| formula | symmetry | system | theory | remark | ⁷⁵As NQCC [MHz] |
|---|---|---|---|---|---|
| zinc-blende GaAs | F-43m | vacancy of As next to a vacancy of Ga, charge +1, spin 1/2, about Cs symmetry, nucleus: As with 4 Ga at 2.45 to 2.47 Å, 4.06 Å from the atom with the most spin | r²SCAN on HSE06 geometries | sensitive to the k-mesh; rough, as it's sensitive to the k-mesh | 9.36 |